DFT (r2SCAN) predicts that Hf₂NbTi₃C₆ [C2/m] ((001)-plane biaxial strain: -3.6%, cell clamped out of plane) has a mean density of states in a window of roughly ±0.4 eV centred on E_F of 0.179 states/eV per atom, an elastic strain energy of 66.91 meV/atom and an avg. in-plane stress (+ = tension) of -29.34 GPa. DFT (LDA) gives NbZr₃O₈ [Pmm2] (remark: doubtful) a mean density of states in a window of roughly ±0.4 eV centred on E_F of 0.306 states/eV per atom. PET-OMat-S (machine-learned potential) predicts that Sr3Ni2O5 [Immm] has a mean atomic volume of 14 Å³/atom. HSE06@PBE predicts that Bi₃AsS₃ [R3m] has a calculated lowest direct band-gap energy E_dir of 2.048 eV. DFT-PBEsol predicts that GeSi₂O₆ [C2] (+1.2% (010) biaxial strain) has a calculated bandgap energy of 4.3 eV. MACE-MPA-0 (machine-learned potential) predicts that Zr3NbTi4Si8 [Pmm2] (+1.6% biaxial strain in the (001) plane) has a mean atomic volume of 16 Å³/atom. DFT-PBE predicts that a sheet of MoSeTe (remark: doubtful) has an electron affinity (EA) of 3.5 eV. PBE0 predicts that GaIn5N6 [P3m1] has a calculated lowest direct band-gap energy E_dir of 1.398 eV.